Simulation summary

At the r2SCAN level, an O atom (bonded to 1 In, 2 Ga and 1 Zn; 2.82 Å from the defect) at interstitial H (charge -1; as H on metal; nearest metals Ga at 1.6 Å, Zn at 2.5 Å, Zn at 2.8 Å, Ga at 3.1 Å and Ga at 3.2 Å) in amorphous phase of InGaZnO4 (270 K/ps quench) (remark: not checked against measurements; a learned potential made the glass; usually not the lowest form at this charge; without the cell's charged background, about 0.2 eV higher per unit of positive charge; with the core hole its sign may differ) shows an initial-state O 1s binding-energy shift (relative to its element's mean in the defect-free film) of 0.06 eV and an initial-state O 1s binding-energy shift (relative to the same atom without the defect) of -0.02 eV.